Computed values

a free-standing (011) film of 8 cation layers cut from polar orthorhombic (Pca21) HfO2, polar axis c, at -1.5% biaxial strain, with 1 × (OH⁻ added on the positive face and H⁺ added on the negative face) per 36 Å² cell / HSE06 on r²SCAN+rVV10 geometries (remark: not checked against measurements; sensitive to the arrangement of H; the k-mesh can miss a band edge) / bulk-based EA of the positively polarized surface 1.97 eV / electron affinity χ of the negatively poled surface, referenced to the bulk conduction band minimum 0.86 eV
substrate-free film of 5 cation layers cut parallel to (100) from crystalline TiO2 of the α-PbO2 structure type (Pbcn), indexed with a = 4.5 Å, b = 5.5 Å, c = 4.9 Å, no adsorbates / one-shot HSE06 on r²SCAN+rVV10 orbitals and geometries (remark: not checked against measurements; one-shot gaps come out too wide in this compound; the k-mesh can miss a band edge) / electron affinity averaged over both surfaces 4.35 eV / theoretical band-gap energy (counting any surface states) 4.5 eV
a free-standing (001) film of 6 cation layers cut from non-polar orthorhombic (Pbcn) ZrO2, indexed on a 5.0 × 5.6 × 5.2 Å cell, with 2 H2O taken up on each face per 28 Å² cell / HSE06 on r²SCAN+rVV10 geometries (remark: not checked against measurements; the Pbcn crystal isn't quite a minimum; it may have no barrier to the lower form; sensitive to the arrangement of H; only metastable; the k-mesh can miss a band edge) / electron affinity (EA) based on the bulk conduction band edge, averaged over the top and bottom surfaces 1.51 eV
Pca2_1 Hf0.5Zr0.5O2 (001) slab in vacuum (6 cation layers), polarization along the c axis, alternating Hf/Zr layers, NH2⁻ added to the positive side and H⁺ to the negative side, 1 of each per 26 Å² surface cell / HSE06 on r²SCAN+rVV10 geometries (remark: not checked against measurements; sensitive to the arrangement of H; the k-mesh can miss a band edge) / bulk-based EA of the positively polarized surface 0.50 eV / electron affinity χ of the negatively poled surface, referenced to the bulk conduction band minimum 1.71 eV
theta-Al2O3 (-201) slab model (space group C2/m, 6 cation layers, no substrate), indexed with a = 11.8 Å, b = 2.9 Å, c = 5.6 Å, no adsorbates / r²SCAN+rVV10 (remark: not checked against measurements; the k-mesh can miss a band edge) / electron affinity (EA) based on the bulk conduction band edge, averaged over the top and bottom surfaces 2.69 eV
isolated slab of 6 cation layers cleaved from bulk rutile SnO2 (P42/mnm) along the (101) plane, O → 2 Cl substitution, 1 per 27 Å² on each side / one-shot HSE06 on r²SCAN+rVV10 orbitals and geometries (remark: not checked against measurements; a one-shot gap may be too wide; the k-mesh can miss a band edge) / electron affinity (EA) based on the bulk conduction band edge, averaged over the top and bottom surfaces 6.46 eV